HfPd₈Sn₂ [C2/m, no. 12]; DFT-r2SCAN; CIELAB lightness: 78; a* (CIELAB colour): -1; color parameter b*: 0.00; C*: 1